Relaxed structures from a DFT study of Mo on Si's site at the Si core of the 90° Shockley partial in SiC (F-43m)

They can include metastable forms and reference structures, such as a clean host or a free molecule. Learned potentials proposed many of the starting structures, and made any amorphous part.

The defect in the dipole's cell (C288MoSi287, charge -1, net moment 3 μB), relaxed in r2SCAN:
576
Lattice="15.0888 -15.1411 0.0158 16.9147 15.1411 -0.0209 0 0 12.3218" pbc="T T T"
Si 17.446 -12.279 0.011
C 12.053 -10.418 0.011
Si 13.835 -9.778 0.01
C 8.446 -7.879 0.018
C 13.825 -7.885 0.007
Si 15.608 -7.253 0.006
C 15.65 -5.364 0.006
C 20.929 -5.38 0.006
Si 22.701 -4.787 0.022
Si 6.61 -4.658 0.014
Si 12.105 -4.72 0.003
Si 17.435 -4.731 0.003
C 22.755 -2.901 0.024
C 27.842 -2.919 0.007
C 6.399 -2.776 0.009
C 12.236 -2.832 0.003
C 17.547 -2.843 0.001
Si 2.861 -2.19 0.011
Si 14.053 -2.202 0.004
C 2.597 -0.301 0.03
C 14.304 -0.315 0.004
Si 0.798 0.323 0.004
Si 5.971 0.42 0.01
C 16.281 2.212 -0.002
C 27.264 2.157 0.006
Si 18.08 2.844 -0.005
Si 29.04 2.829 -0.006
Si 12.816 2.884 -0.001
C 18.154 4.735 0.001
C 23.549 4.686 0.029
C 12.862 4.755 0.005
Si 25.351 5.336 0.006
Si 14.626 5.371 0.002
Si 19.951 5.359 0.005
C 9.338 7.238 -0.003
C 14.633 7.251 0.006
C 19.967 7.257 0.003
Si 11.102 7.846 0.019
Si 16.398 7.886 0
Si 21.758 7.897 0.008
C 11.08 9.711 0.047
C 16.359 9.773 -0.004
C 21.731 9.796 -0.003
Si 12.825 10.352 0.006
Si 18.124 10.41 -0.007
C 18.018 12.3 -0.015
Si 14.466 12.906 -0.017
Si 10.901 0.456 0.127
Si 23.543 2.76 0.065
Si 24.523 -2.325 0.17
C 25.055 -0.501 0.607
Si 8.777 0.477 1.151
C 26.588 -0.495 1.317
C 13.046 -12.937 1.547
C 14.735 -10.406 1.549
C 20.021 -10.352 1.535
Si 16.502 -9.769 1.548
C 16.491 -7.883 1.546
C 21.774 -7.881 1.538
Si 23.545 -7.296 1.55
Si 18.26 -7.247 1.544
C 18.295 -5.366 1.544
C 7.563 -5.285 1.548
Si 20.069 -4.751 1.546
Si 9.407 -4.682 1.524
Si 14.779 -4.729 1.548
C 20.154 -2.867 1.54
Si 11.388 -2.179 1.549
Si 16.706 -2.203 1.541
C 22.174 -0.38 1.49
C 16.943 -0.316 1.527
Si 18.764 0.313 1.498
Si 30.167 0.311 1.512
C 3.244 2.237 1.535
C 13.647 2.216 1.54
C 18.962 2.202 1.528
C 8.445 2.313 1.465
Si 15.424 2.848 1.54
Si 20.795 2.808 1.534
Si 4.963 2.923 1.52
Si 10.195 2.933 1.522
C 15.495 4.736 1.542
C 20.847 4.713 1.543
C 26.243 4.667 1.54
C 10.217 4.786 1.536
Si 6.692 5.402 1.507
Si 11.986 5.373 1.543
Si 17.274 5.368 1.541
C 17.289 7.259 1.541
C 22.669 7.258 1.549
Si 13.745 7.868 1.547
Si 19.071 7.894 1.54
C 13.711 9.746 1.549
C 19.037 9.789 1.536
Si 15.46 10.393 1.537
Si 20.819 10.44 1.535
C 15.364 12.279 1.525
Si 17.101 12.93 1.525
C 16.877 14.822 1.519
Si 14.807 -12.295 1.551
Si 11.132 -9.806 1.554
C 11.135 -7.895 1.551
Si 12.932 -7.256 1.55
Si 7.549 -7.219 1.559
C 12.977 -5.357 1.552
C 23.542 -5.447 1.559
Si 25.291 -4.841 1.625
C 3.794 -2.806 1.567
C 9.568 -2.813 1.559
C 14.898 -2.838 1.552
Si 21.927 -2.271 1.554
Si 26.964 -2.331 1.555
Si 5.576 -2.123 1.568
C 11.76 -0.308 1.59
C 5.295 -0.235 1.614
Si 13.501 0.323 1.559
Si 3.457 0.351 1.568
Si 26.266 2.73 1.553
Si 22.655 5.336 1.567
C 11.987 7.238 1.556
C 25.263 -2.997 1.715
C 24.382 2.109 1.657
Si 23.92 0.234 1.869
C 9.091 -0.283 2.893
Si 8.639 -2.121 3.025
C 29.271 -0.338 3.011
Si 21.342 0.271 3.019
Si 27.397 0.264 2.964
Si 7.574 2.944 3.011
C 7.576 4.801 3.041
C 15.706 -12.925 3.09
Si 17.455 -12.282 3.094
C 12.05 -10.426 3.09
C 17.39 -10.399 3.088
Si 13.832 -9.783 3.089
Si 19.144 -9.753 3.083
C 8.444 -7.883 3.097
C 13.826 -7.89 3.088
C 19.129 -7.882 3.084
Si 15.609 -7.255 3.086
Si 20.894 -7.273 3.08
Si 10.245 -7.242 3.094
C 15.652 -5.367 3.086
C 20.905 -5.415 3.085
C 10.276 -5.334 3.092
Si 22.67 -4.846 3.092
Si 12.095 -4.71 3.095
Si 17.435 -4.732 3.084
Si 6.659 -4.627 3.089
C 22.679 -3.02 3.089
C 27.845 -2.906 3.103
C 12.214 -2.812 3.118
C 17.545 -2.846 3.081
C 6.648 -2.662 3.082
Si 2.851 -2.195 3.094
Si 14.048 -2.195 3.1
Si 19.331 -2.221 3.078
C 2.605 -0.304 3.091
C 14.305 -0.31 3.112
C 19.551 -0.333 3.057
Si 0.811 0.324 3.073
Si 10.865 0.34 3.086
Si 16.108 0.323 3.085
C 11.013 2.232 3.059
C 16.287 2.212 3.078
C 21.659 2.159 3.097
C 27.239 2.162 3.065
C 5.814 2.36 3.065
Si 12.788 2.849 3.075
Si 18.087 2.842 3.073
Si 29.029 2.818 3.061
C 12.845 4.731 3.083
C 18.159 4.737 3.078
C 23.545 4.684 3.129
Si 25.352 5.332 3.087
Si 9.34 5.392 3.071
Si 14.617 5.36 3.082
Si 19.957 5.362 3.082
C 9.337 7.248 3.081
C 14.627 7.242 3.085
C 19.977 7.268 3.08
Si 11.106 7.842 3.101
Si 16.395 7.881 3.081
Si 21.774 7.912 3.084
C 11.089 9.696 3.129
C 16.356 9.769 3.077
C 21.764 9.835 3.075
Si 12.825 10.355 3.095
Si 18.121 10.408 3.074
C 18.012 12.296 3.069
Si 14.46 12.915 3.057
Si 6 0.508 3.207
Si 23.531 2.761 3.185
Si 24.358 -2.348 3.267
C 23.846 -0.514 3.731
Si 8.1 0.503 4.245
C 22.307 -0.501 4.404
C 26.73 -0.382 4.548
C 8.432 2.316 4.546
C 13.032 -12.941 4.623
Si 14.802 -12.301 4.628
C 14.732 -10.411 4.629
C 20.024 -10.36 4.63
Si 11.151 -9.786 4.633
Si 16.5 -9.773 4.628
C 11.147 -7.885 4.63
C 16.489 -7.887 4.626
C 21.776 -7.88 4.62
Si 12.94 -7.253 4.628
Si 18.258 -7.251 4.623
Si 23.546 -7.287 4.637
Si 7.547 -7.226 4.637
C 12.985 -5.36 4.628
C 18.291 -5.373 4.624
C 23.544 -5.431 4.644
C 7.554 -5.296 4.633
Si 20.063 -4.765 4.623
Si 9.376 -4.669 4.627
Si 14.785 -4.731 4.627
C 20.142 -2.891 4.62
C 3.805 -2.827 4.623
C 14.908 -2.844 4.63
C 9.416 -2.739 4.637
Si 21.91 -2.328 4.611
Si 26.957 -2.274 4.632
Si 16.711 -2.204 4.623
Si 5.58 -2.142 4.624
C 16.945 -0.317 4.621
Si 3.411 0.337 4.645
Si 13.439 0.335 4.646
Si 18.745 0.317 4.603
Si 30.146 0.307 4.571
C 3.247 2.232 4.621
C 13.636 2.219 4.62
C 18.95 2.207 4.617
Si 15.422 2.845 4.617
Si 20.775 2.823 4.621
Si 26.336 2.808 4.638
Si 4.973 2.913 4.619
Si 10.191 2.893 4.596
C 15.493 4.734 4.621
C 20.84 4.723 4.627
C 26.278 4.711 4.623
C 10.213 4.762 4.608
Si 22.648 5.346 4.649
Si 6.696 5.399 4.592
Si 11.981 5.364 4.625
Si 17.274 5.365 4.619
C 11.985 7.232 4.638
C 17.289 7.256 4.62
C 22.665 7.264 4.631
Si 13.746 7.863 4.627
Si 19.07 7.889 4.62
C 13.714 9.739 4.628
C 19.036 9.783 4.614
Si 15.459 10.394 4.616
Si 20.817 10.427 4.613
C 15.362 12.284 4.604
Si 17.102 12.931 4.604
C 16.877 14.823 4.585
Si 25.3 -4.83 4.684
C 25.277 -2.977 4.74
Si 11.314 -2.16 4.655
C 5.156 -0.278 4.678
C 11.579 -0.273 4.693
C 24.555 2.142 4.742
Si 24.986 0.26 4.954
C 7.82 -0.284 5.962
Si 21.515 0.262 6.049
Si 8.329 -2.139 6.098
C 19.64 -0.336 6.102
C 29.353 -0.341 6.126
Si 27.562 0.263 6.082
C 21.69 2.16 6.138
C 5.867 2.259 6.143
Si 7.584 2.93 6.1
C 7.575 4.788 6.127
Si 9.342 5.382 6.147
C 18.026 12.3 6.146
Si 14.464 12.906 6.143
C 15.702 -12.927 6.17
Si 17.452 -12.283 6.171
C 12.054 -10.422 6.172
C 17.39 -10.396 6.167
Si 13.835 -9.781 6.171
Si 19.143 -9.739 6.161
C 8.445 -7.878 6.179
C 13.828 -7.888 6.169
C 19.135 -7.866 6.163
Si 15.61 -7.255 6.167
Si 20.905 -7.253 6.161
Si 10.247 -7.242 6.167
C 15.655 -5.366 6.167
C 20.929 -5.38 6.166
C 10.281 -5.332 6.155
Si 22.701 -4.788 6.183
Si 6.606 -4.689 6.173
Si 12.101 -4.719 6.164
Si 17.438 -4.731 6.164
C 22.755 -2.901 6.185
C 27.841 -2.92 6.168
C 6.527 -2.799 6.168
C 12.212 -2.828 6.164
C 17.553 -2.843 6.162
Si 2.873 -2.193 6.172
Si 14.047 -2.201 6.164
Si 19.345 -2.219 6.153
C 2.605 -0.306 6.19
C 14.299 -0.315 6.164
Si 0.802 0.321 6.163
Si 16.096 0.323 6.152
Si 6.044 0.362 6.175
C 16.279 2.212 6.159
C 27.263 2.157 6.167
C 11.068 2.34 6.153
Si 18.08 2.844 6.155
Si 23.543 2.76 6.226
Si 29.04 2.827 6.155
Si 12.822 2.893 6.16
C 18.154 4.735 6.162
C 23.549 4.686 6.19
C 12.865 4.761 6.166
Si 25.352 5.336 6.167
Si 14.628 5.375 6.163
Si 19.95 5.358 6.166
C 9.338 7.238 6.158
C 14.635 7.253 6.167
C 19.967 7.257 6.164
Si 11.102 7.847 6.18
Si 16.4 7.887 6.161
Si 21.758 7.893 6.168
C 11.08 9.711 6.208
C 16.361 9.774 6.157
C 21.732 9.794 6.158
Si 12.825 10.352 6.167
Si 18.127 10.41 6.154
Si 24.523 -2.325 6.331
Si 10.912 0.491 6.299
C 25.055 -0.501 6.767
Si 8.811 0.499 7.332
C 26.588 -0.495 7.478
C 9.421 -2.732 7.605
C 8.443 2.317 7.625
C 13.047 -12.938 7.707
Si 14.808 -12.296 7.71
C 14.736 -10.408 7.709
C 20.025 -10.361 7.688
Si 11.133 -9.807 7.712
Si 16.502 -9.769 7.707
C 11.137 -7.896 7.706
C 16.492 -7.884 7.706
C 21.774 -7.88 7.697
Si 12.935 -7.258 7.708
Si 23.545 -7.296 7.711
Si 7.548 -7.223 7.723
Si 18.261 -7.247 7.704
C 12.979 -5.36 7.706
C 18.296 -5.366 7.704
C 23.542 -5.447 7.72
C 7.554 -5.291 7.711
Si 20.069 -4.751 7.706
Si 9.378 -4.663 7.673
Si 14.782 -4.731 7.705
C 20.156 -2.867 7.701
C 3.821 -2.808 7.717
C 14.903 -2.84 7.703
Si 21.928 -2.271 7.715
Si 26.963 -2.331 7.716
Si 11.357 -2.156 7.688
Si 16.709 -2.204 7.698
Si 5.614 -2.14 7.734
C 22.174 -0.38 7.65
C 16.944 -0.316 7.686
Si 3.469 0.345 7.721
Si 13.504 0.325 7.721
Si 18.765 0.313 7.658
Si 30.166 0.31 7.671
C 3.252 2.232 7.692
C 13.648 2.218 7.702
C 18.963 2.202 7.689
Si 26.266 2.73 7.713
Si 15.425 2.848 7.702
Si 20.795 2.808 7.695
Si 4.974 2.91 7.674
Si 10.197 2.94 7.687
C 15.495 4.736 7.703
C 20.847 4.713 7.704
C 26.243 4.667 7.701
C 10.217 4.791 7.699
Si 22.655 5.335 7.729
Si 6.692 5.404 7.666
Si 11.987 5.375 7.706
Si 17.275 5.369 7.702
C 11.987 7.24 7.717
C 17.29 7.26 7.702
C 22.669 7.258 7.712
Si 13.746 7.869 7.708
Si 19.072 7.894 7.702
C 13.711 9.747 7.71
C 19.04 9.79 7.698
Si 15.46 10.394 7.697
Si 20.823 10.436 7.699
C 15.364 12.279 7.683
Si 17.101 12.93 7.682
C 16.876 14.821 7.676
Si 25.291 -4.841 7.786
C 5.321 -0.253 7.767
C 11.759 -0.301 7.751
C 24.382 2.109 7.818
C 25.262 -2.997 7.876
Si 23.92 0.234 8.03
C 9.09 -0.273 9.068
Si 27.398 0.264 9.125
C 15.705 -12.925 9.248
Si 17.454 -12.282 9.25
C 12.05 -10.426 9.25
C 17.39 -10.398 9.246
Si 13.833 -9.783 9.248
Si 19.144 -9.753 9.238
C 13.826 -7.89 9.247
C 19.13 -7.882 9.242
Si 15.609 -7.255 9.246
Si 20.894 -7.272 9.24
Si 10.244 -7.239 9.24
C 15.653 -5.367 9.245
C 20.905 -5.415 9.246
C 10.274 -5.326 9.22
Si 12.096 -4.709 9.244
Si 17.436 -4.732 9.244
C 12.216 -2.812 9.238
C 17.545 -2.846 9.241
Si 2.852 -2.195 9.245
Si 14.052 -2.195 9.242
Si 19.331 -2.221 9.238
Si 8.632 -2.108 9.19
C 2.602 -0.303 9.24
C 19.551 -0.333 9.217
C 29.272 -0.338 9.171
Si 0.809 0.324 9.227
Si 16.111 0.323 9.246
Si 21.342 0.271 9.18
C 11.014 2.233 9.222
C 16.288 2.212 9.239
C 27.239 2.163 9.226
C 5.808 2.366 9.227
Si 12.788 2.849 9.238
Si 18.087 2.843 9.234
Si 29.029 2.818 9.221
Si 7.569 2.952 9.171
C 12.845 4.732 9.244
C 18.16 4.737 9.24
C 7.573 4.807 9.2
Si 25.352 5.333 9.249
Si 9.339 5.395 9.235
Si 14.617 5.36 9.243
Si 19.957 5.362 9.244
C 9.337 7.25 9.243
C 14.628 7.242 9.246
C 19.978 7.268 9.242
Si 16.395 7.882 9.242
Si 21.774 7.913 9.248
C 16.357 9.769 9.238
C 21.764 9.836 9.239
Si 18.121 10.408 9.235
C 18.012 12.296 9.221
Si 14.46 12.915 9.216
C 8.444 -7.882 9.259
Si 22.67 -4.846 9.253
Si 6.659 -4.626 9.261
C 22.678 -3.02 9.251
C 27.845 -2.906 9.263
C 6.647 -2.661 9.265
C 14.311 -0.311 9.269
Si 10.869 0.341 9.257
C 21.659 2.159 9.258
Si 23.531 2.761 9.347
C 23.546 4.685 9.29
Si 11.106 7.843 9.263
C 11.09 9.696 9.29
Si 12.825 10.355 9.255
Si 24.358 -2.348 9.428
Si 5.989 0.513 9.366
C 23.846 -0.514 9.892
Si 8.069 0.523 10.402
C 22.307 -0.501 10.565
C 9.551 -2.798 10.692
C 26.731 -0.382 10.709
Si 30.146 0.308 10.731
C 8.426 2.334 10.7
C 16.878 14.825 10.743
C 13.032 -12.94 10.783
Si 14.802 -12.3 10.788
C 14.731 -10.41 10.79
C 20.019 -10.349 10.787
Si 11.15 -9.783 10.79
Si 16.5 -9.772 10.787
C 11.145 -7.881 10.783
C 16.488 -7.886 10.787
C 21.776 -7.879 10.782
Si 12.938 -7.25 10.786
Si 18.257 -7.251 10.783
Si 23.546 -7.286 10.799
Si 7.548 -7.22 10.801
C 12.982 -5.357 10.782
C 18.29 -5.373 10.785
C 23.544 -5.43 10.806
C 7.562 -5.287 10.797
Si 20.062 -4.765 10.784
Si 25.3 -4.829 10.845
Si 9.401 -4.68 10.782
Si 14.782 -4.729 10.785
C 20.14 -2.891 10.782
C 3.779 -2.823 10.774
C 14.904 -2.842 10.783
Si 21.909 -2.328 10.773
Si 26.958 -2.274 10.793
Si 11.358 -2.177 10.796
Si 16.708 -2.203 10.781
Si 5.544 -2.119 10.792
C 5.124 -0.257 10.827
C 11.601 -0.282 10.846
C 16.947 -0.317 10.782
Si 3.39 0.345 10.798
Si 13.446 0.334 10.805
Si 18.745 0.317 10.764
C 3.235 2.239 10.779
C 13.639 2.218 10.781
C 18.951 2.207 10.778
Si 15.423 2.845 10.778
Si 20.776 2.823 10.782
Si 26.336 2.809 10.799
Si 4.958 2.928 10.776
Si 10.186 2.893 10.759
C 15.493 4.734 10.782
C 20.841 4.724 10.789
C 26.278 4.711 10.784
C 10.213 4.762 10.77
Si 22.648 5.348 10.811
Si 6.694 5.401 10.754
Si 11.98 5.364 10.787
Si 17.274 5.365 10.78
C 11.985 7.231 10.799
C 17.288 7.256 10.781
C 22.667 7.265 10.793
Si 13.745 7.863 10.788
Si 19.07 7.89 10.782
C 13.714 9.739 10.789
C 19.034 9.783 10.775
Si 15.459 10.394 10.777
Si 20.814 10.432 10.776
C 15.363 12.284 10.763
Si 17.102 12.932 10.762
C 25.277 -2.977 10.901
C 24.555 2.142 10.903
Si 24.987 0.26 11.115
C 7.692 -0.145 12.115
Si 21.514 0.262 12.21
Si 27.563 0.263 12.243
C 15.698 -12.925 12.331
C 17.389 -10.393 12.329
Si 19.141 -9.735 12.324
C 19.135 -7.864 12.325
Si 20.905 -7.253 12.323
Si 10.25 -7.247 12.327
C 10.295 -5.349 12.315
Si 19.342 -2.219 12.314
Mo 8.397 -2.104 12.274
C 19.639 -0.336 12.264
C 29.355 -0.341 12.287
Si 16.097 0.323 12.313
C 21.69 2.16 12.299
C 5.834 2.3 12.306
C 11.061 2.319 12.312
Si 7.573 2.926 12.262
C 7.572 4.788 12.289
Si 9.339 5.38 12.308
